DFT results

one-shot HSE06 on r2SCAN+rVV10 orbitals and geometries predicts that a slab model of the monoclinic Hf0.5Zr0.5O2 (001) surface (P21/c, free-standing, 6 cation layers) (Hf and Zr in alternate planes, 2×1 cell, bare, doped with 1 Si for Hf per 53 Å² cell, dopants in the outermost cation layer at the face with the lower vacuum level before doping) (remark: the same calculation in r2SCAN+rVV10 missed its lab check; includes a lasting rearrangement of the host) has a segregation energy from the film's middle (negative if favorable) of -1.855 eV per Si.